With r²SCAN, we obtain for YRh2Ge2 (I4/mmm) a density of 8.40 g/cm³, an energy above competing phases of -41 meV/atom, a cohesive energy of 5.51 eV/atom and a states at Fermi level of 0.48 per eV per atom.